First-principles data

Formula  Space group  Theory  Result
Ca₂Ni₂Sn₃  C2/m  r²SCAN  interband ε2 (0.5 eV) 41; interband ε2 (0.75 eV) 33; interband ε2 (1 eV) 23; interband ε2 (1.25 eV) 21; interband ε2 (1.5 eV) 22; interband ε2 (2 eV) 18
YAm3N4  Cmmm  r²SCAN  magnetisation 1.71 T; spin polarisation at Fermi level 100 %
Sc4MgCu  P4/mmm  r²SCAN  interband ε2 (0.5 eV) 72; interband ε2 (0.75 eV) 45; interband ε2 (1 eV) 28; interband ε2 (1.25 eV) 23; interband ε2 (1.5 eV) 18; interband ε2 (2 eV) 16
BaSrBiF₂  I4mm  r²SCAN+rVV10  nearest neighbours (Sr–F) 2.47 Å; nearest neighbours (Ba–F) 2.62 Å; nearest neighbours (Sr–Bi) 3.64 Å
NbTe₃O₉  Cc  r²SCAN shifted to the HSE06 gap  refractive index at long wavelengths 2.23; electronic permittivity 4.96; refractive index at 589 nm 2.08; birefringence at long wavelengths 0.293; birefringence at 589 nm 0.466; onset of direct absorption at 1 per μm 1.45 eV
Tl₃CuMn₂Cl₈  P3̄m1  r²SCAN+U+rVV10  electrons per atom (filled shells, Tl 6s) 2.0; band centre from the valence band top (filled shells, Tl 6s) -5.05 eV; electrons per atom (filled shells, Tl 6p) 0.7; electrons per atom (filled shells, Cu 3d) 9.9; band centre from the valence band top (filled shells, Cu 3d) -0.58 eV; electrons per atom (filled shells, Mn 3d) 5.2
Na₂Cr₂SiS₆  C2/m  r²SCAN  mean Bader charge (Na) 0.86 e; mean Bader charge (Cr) 1.42 e; mean Bader charge (Si) 2.49 e; mean Bader charge (S) -1.17 e
EuGe₂  Cmmm  r²SCAN  magnetic moment 0.0 μB per atom
Li₂CaRhF₈  Cmmm  r²SCAN  electron density of states mass 28 m_e; effective density of conduction states at 300 K 3.7e+21 per cm³; distance to the next conduction band of its spin 1.89 eV; hole mass 24 m_e; hole density of states mass 13 m_e; effective density of valence states at 300 K 1.2e+21 per cm³
BaMoO4  C2/m  r²SCAN  electron mass (at 10° from the normal to the bc plane) 7.1 m_e; electron mass (at 10° from c) 19 m_e; electron mass (along b) 19 m_e
ScMnCoSi2  I-4m2  r²SCAN  absorption of a small sphere in water (400 to 700 nm) 15 μm²/μm³; absorption of a small sphere in water (700 to 1350 nm) 5.6 μm²/μm³
Rb₃Y₂HfS₆  C2/m  r²SCAN+rVV10  colour CIELAB (L*) 45; colour CIELAB (a*) 1; colour CIELAB (b*) -4; colour CIELAB (C*) 4
NbVW₄Mo₂  P4̄m2  r²SCAN  plasma frequency 6.82 eV; rms Fermi velocity 8.16 ×10⁵ m/s; resistivity times mean free path 9.41 ×10⁻¹⁶ Ω m²; lowest plasma frequency 6.77 eV; highest plasma frequency 6.92 eV; resistivity times mean free path along best axis 9.16 ×10⁻¹⁶ Ω m²
alpha-MnB₂O₄  -  r²SCAN+U  bulk modulus 176 GPa
RbNp₂SbS₈  Cm  r²SCAN+rVV10  electrons per atom (filled shells, Rb 4p) 6.0; band centre from the valence band top (filled shells, Rb 4p) -10.49 eV; electrons per atom (filled shells, Np 6d) 2.3; electrons per atom (filled shells, Np 5f) 3.9; band centre from the valence band top (filled shells, Np 5f) -1.27 eV; electrons per atom (filled shells, Sb 5s) 1.8
O3-type KCrO₂  -  r²SCAN+U  electron density of states mass 6.7 m_e; effective density of conduction states at 300 K 4.4e+20 per cm³; distance to the next conduction band of its spin 0.01 eV; hole mass 7.2 m_e; hole density of states mass 5.2 m_e; effective density of valence states at 300 K 2.9e+20 per cm³
LaCu₇Zn₅  Imm2  r²SCAN  field gradient Vzz (La) 6.68 ×10²¹ V/m²; field gradient's asymmetry (La) 0.19; quadrupole coupling size (La) 33.3 MHz; highest NQR line (La) 7.10 MHz
Mn₂Rh₃Ga  Cmmm  r²SCAN  plasma frequency 3.15 eV; rms Fermi velocity 3.91 ×10⁵ m/s; resistivity times mean free path 21.0 ×10⁻¹⁶ Ω m²; lowest plasma frequency 1.78 eV; highest plasma frequency 3.80 eV; resistivity times mean free path along best axis 15.5 ×10⁻¹⁶ Ω m²
Hf₂MoRu  P4/mmm  r²SCAN  electrons per atom (filled shells, Hf 5d) 2.9; band centre from the Fermi level (filled shells, Hf 5d) -1.99 eV; electrons per atom (filled shells, Mo 4d) 5.4; band centre from the Fermi level (filled shells, Mo 4d) -1.48 eV; electrons per atom (filled shells, Ru 4d) 7.3; band centre from the Fermi level (filled shells, Ru 4d) -2.21 eV
Sr₂Zn₃Ga₄Ge  P4̄m2  r²SCAN  resistivity times mean free path along worst axis 37.1 ×10⁻¹⁶ Ω m²
Mg₆Rh₂Pt  P3̄m1  r²SCAN  volume 17 Å³ per atom
FrBrF₄  Immm  r²SCAN shifted to the HSE06 gap  onset of direct absorption at 1 per μm 5.58 eV; theoretical onset above band gap 0.44 eV; onset of direct absorption at 10 per μm 6.62 eV; direct absorption at 589 nm 0.00 per μm; efficiency of an ideal solar cell 0.5 μm thick by direct absorption 0.0 %
BaSrInGa  Amm2  r²SCAN  states at the Fermi level per eV per atom of its element (Ba 5d) 0.55; states at the Fermi level per eV per atom of its element (Sr 4d) 0.47; states at the Fermi level per eV per atom of its element (In 5s) 0.018; states at the Fermi level per eV per atom of its element (In 5p) 0.76; states at the Fermi level per eV per atom of its element (Ga 4s) 0.022; states at the Fermi level per eV per atom of its element (Ga 4p) 0.82
C₇H₈N₂OS  P2₁/c  r²SCAN+rVV10  electron effective mass 8.90 electron masses